At the HSE06 level, Mg on In's site next to Zr on In's site in bixbyite In2O3 (space group Ia-3) (charge +1, spin 1/2, on the In site with 6 O at a mean 2.18 Å and the In site with 6 O at a mean 2.19 Å, about C1 symmetry, nucleus: In with 6 O at 2.13 to 2.19 Å, 2.19 Å from the atom with the most spin) shows a quadrupole coupling eQVzz/h of ¹¹⁵In of -93.1 MHz, a field-gradient asymmetry η of 0.22, a net spin on the atom (in its Voronoi cell) of -0.010 electrons, a net s spin on the atom (in its PAW sphere) of -0.006 electrons, a net p spin on the atom (in its PAW sphere) of -0.007 electrons and a net d spin on the atom (in its PAW sphere) of 0.001 electrons.